First-principles data

cubic Y2O3, Nb atom occupying an Y lattice site (site 1 of 2), on 1 of 16 sublattice sites by PBEsol+SOC -> net spin moment of the cell 1.995 μB, largest spin moment on one atom 1.301 μB, largest orbital moment on one atom, in size 0.260 μB
monoclinic Pd2Pt3Fe4 (C2/m) by PBEsol+DMFT -> largest lasting moment of a d shell in the paramagnet 2.777 μB, largest instantaneous moment of a d shell 2.937 μB
rhombohedral Cu6Pt (R-3m) by PET-MAD-S 1.6 (machine-learned potential) -> elastic constant C11 241.6 GPa, elastic constant C12 113.4 GPa, elastic constant C13 87.77 GPa, elastic constant C33 275.3 GPa, elastic constant C44 25.70 GPa
monoclinic SiGeS2Se2 (P21) by HSE06+D3 -> volume 27 Å³ per atom